Task: estimate the DFT (r2SCAN) result for monoclinic tridymite (SiO2) (space group Cc).
Answer: density 2.25 g/cm³, energy above competing phases 7 meV/atom and cohesive energy 6.46 eV/atom
Measurements on SiO2 (amorphous, fused quartz glass) find a density of 2.2 g/cm³ (293 K). Measurements on SiO2 (phase not stated) find a cohesive energy of 1864.9 kJ/mol (standard enthalpy of atomization).

Task: estimate the hybrid DFT (HSE06) result for La3BiO2Se (space group R3m).
Answer: calculated band gap 0.34 eV

Task: estimate the r2SCAN, from the optical spectrum result for Li2Cu9NiGa4S16 (space group I-42m) (wavelength: 555, thickness: 200).
Answer: plasma energy of the free electrons 2.33 eV

Task: estimate the derived from AMSET without the carriers' screening of phonons (r2SCAN's bands fitted to HSE06's, with spin-orbit coupling), and from the phonons' Boltzmann equation (r2SCAN+rVV10) result for Bi2SeS2 (space group R-3m) (temperature: 300).
Answer: peak figure of merit with holes at 900 K for the lattice scaled from 300 K 1.10

Q: What does DFT (r2SCAN) give for the (10-13) surface plane of ScBeB (space group P6_3/mmc) (remark: perhaps lowered by a distortion)?
A: The surface energy is 2.00 J/m2.

Task: estimate the r2SCAN+U result for Ti3RuO8 (space group P2/m).
Answer: volume 10.5 Å³/atom

Task: estimate the r2SCAN+U result for MnTe2O5 (space group Pbcn).
Answer: bulk modulus 59 GPa

Task: estimate the DFT (r2SCAN) result for Hf2Si (space group I4/mcm).
Answer: bulk modulus 148 GPa

Q: What does HSE06 with spin-orbit coupling where it matters, over all directions give for ScGeTe3 (space group R-3) (carriers: electrons)?
A: The electron effective mass is 0.65 m_e.

Q: What does DFT (r2SCAN) give for LiAl2PN4 (space group Pmn21) (temperature: 300)?
A: The lattice thermal conductivity in its best direction at 300 K by the Boltzmann equation in r2SCAN is 81.29 W/(m K), the mean lattice thermal conductivity with one isotope of each element at 300 K by the Boltzmann equation in r2SCAN is 80.17 W/(m K), the share of the heat-carrying phonons' scattering that is by four-phonon collisions at 300 K by the Boltzmann equation in r2SCAN is 2.5 %, the free path beyond which half of the heat is carried at 300 K by the Boltzmann equation in r2SCAN is 162.1 nm, the lattice thermal conductivity along a at 300 K by the Boltzmann equation in r2SCAN is 73.96 W/(m K) and the lattice thermal conductivity along b at 300 K by the Boltzmann equation in r2SCAN is 81.29 W/(m K).

Task: estimate the DFT (r2SCAN) result for Cu4Zn3Al (space group Im-3m) (spin-orbit: if heavy).
Answer: phonon-limited resistivity at 300 K along the best direction in r2SCAN, with any correction for spin-orbit coupling 4.74 μΩ cm, ratio of the highest to the lowest resistivity by direction in r2SCAN, with any correction for spin-orbit coupling 1.00, phonon-limited resistivity at 77 K by Ziman's formula in r2SCAN, with any correction for spin-orbit coupling 0.85 μΩ cm, rise of the phonon-limited resistivity with temperature at 300 K in r2SCAN, with any correction for spin-orbit coupling 0.357 % per K, Drude lifetime of the electrons at 300 K in r2SCAN, with any correction for spin-orbit coupling 13.9 fs and plasma energy in r2SCAN, with any correction for spin-orbit coupling 8.61 eV

Q: What does the Boltzmann equation for a metal (r2SCAN, scaled by Ziman's formula, with PBEsol's spin-orbit correction) give for Y2BiS (space group R-3m) (spin-orbit: if heavy)?
A: The phonon-limited resistivity at 77 K by Ziman's formula in r2SCAN, with any correction for spin-orbit coupling is 10.78 μΩ cm.

Task: estimate the r2SCAN+rVV10 result for Mg2Zn5Al2O14H14Br4Cl2F4 (space group P-1).
Answer: bulk modulus 37 GPa

Q: What does rev-vdW-DF2 give for KLiZnSbP (space group P4/nmm)?
A: The volume is 21.8 Å³/atom.

Q: What does r2SCAN+U give for WO (tungsten monoxide) (space group Cccm)?
A: The shear modulus is 20 GPa and the Young's modulus is 58 GPa.

Task: estimate the DFT (r2SCAN) result for TaVMo2 (space group Fm-3m).
Answer: volume 15.5 Å³/atom

Task: estimate the a calculation of effective masses (r2SCAN on HSE06's structure, without spin-orbit coupling) result for NaBi4Mg2O4F9 (space group Cc).
Answer: distance from the electrons' edge to the other spin's 0.00 eV, electrons' distance to the next band at their edge 0.19 eV, holes' least distance to the next band, among the states near their edge 0.17 eV, hole mass in the lightest direction 5.70 mₑ, distance from the holes' edge to the other spin's 0.00 eV and holes' distance to the next band at their edge 0.18 eV

Q: What does DFT (r2SCAN) give for Li5MgHf18N24 (space group Cm)?
A: The magnetic moment is 0.00 μB/atom.

Task: estimate the DFT (r2SCAN) result for Cu3GaS4 (space group Amm2).
Answer: density 4.50 g/cm³, cohesive energy 3.81 eV/atom and states at Fermi level 0.521 per eV per atom

Task: estimate the r2SCAN+U with independent particles and r2SCAN+U's gap result for La5W2O12 (space group C2/m).
Answer: electronic permittivity by independent particles 5.20, absorption coefficient at 589 nm 1.02 per μm and limiting solar efficiency of a film 30 nm thick 3.3 %

Task: estimate the DFT (r2SCAN) result for MgNb2N3 (space group P6322).
Answer: magnetic moment 0.00 μB/atom

Task: estimate the DFT (r2SCAN) result for Sc4Ti3O12 (space group R3m).
Answer: magnetic moment 0.00 μB/atom

Task: estimate the isotropic Eliashberg theory in r2SCAN result for Ti3Ru3AsP2 (space group P3) (spin-orbit: if heavy).
Answer: superconducting temperature by isotropic Eliashberg theory in r2SCAN, with any correction for spin-orbit coupling 24.7 K

Q: What does strained cells' stresses (r2SCAN+rVV10) give for Cd4Sb3As (space group P2_1) (temperature: 600, bands: hse06, carriers: holes, doping: 19)?
A: The longitudinal modulus, as AMSET was given it is 82 GPa.